DFT results

Within DFT (r2SCAN), a (010)-oriented surface of ZnCd$_{2}$Hg$_{3}$S$_{3}$Te$_{3}$ (space group Cm) (13.0-Å-thick slab) is found to have a theoretical direct band gap of 0.848 eV.
A (110)-oriented surface of B3 ZnO (8.1-Å-thick slab) was studied in HSE06@PBE, where its theoretical direct band gap equals 2.880 eV. Experiment gives bulk ZnO (zinc blende, F-43m) a band gap of 3.27 eV.
Within PBE+D3, an atomically thin sheet of As$_{2}$Se$_{3}$ (space group R-3m) (1-layer-thick film) is found to have a theoretical direct band gap of 1.126 eV. Measurements on bulk As2Se3 (phase not stated) find a smallest direct gap of 2.2 eV (single crystal, optical absorption and photoconduction).
The (11-20) face of Cd3SSeTe (space group P3m1, #156) (6.5 Å film) was studied in revPBE, where its theoretical direct band gap equals 1.851 eV.
The (010) surface of GaAl4Sb5 (space group Imm2) (10.9 Å film) was studied in HSE06@PBE, where its theoretical direct band gap equals 1.756 eV. Experiment gives Al0.8Ga0.2Sb (alloy, F-43m) a band gap of 1.49 eV (300 K, cast ingot, p-type 8.6e17 to 2.8e18 cm-3, optical).
The (10-10) surface of wurtzite BeO (space group P63mc) (14.0 Å film) was studied in HSE06@PBE, where its theoretical direct band gap equals 7.422 eV. When bulk BeO (P63mc) is measured, the band gap is 10.5 eV.
The (11-20) surface of AlBN2 (space group R3m) (4.3 Å film) was studied in HSE06@PBE, where its theoretical direct band gap equals 2.416 eV.
An atomically thin sheet of ZrSSe (space group P3m1) (2 ML) was studied in DFT (LDA), where its theoretical direct band gap equals 1.086 eV.
Within GLLB-SC, Ti$_{2}$CO$_{2}$ (space group I-4m2) is found to have a theoretical direct band gap of 1.941 eV.
A (100)-oriented surface of Pb$_{2}$Be$_{2}$MgS$_{5}$ (space group C2/m) (19.3-Å-thick slab) was studied in DFT (r2SCAN), where its theoretical direct band gap equals 1.325 eV.
A sheet of LuTlAsCl (space group R3m) (2 layers) was studied in PBEsol+D3(BJ), where its theoretical direct band gap equals 1.593 eV.
A (100)-oriented surface of BAl$_{2}$As$_{2}$Sb (space group Imm2) (3.9-Å-thick slab) was studied in DFT (LDA), where its theoretical direct band gap equals 1.696 eV.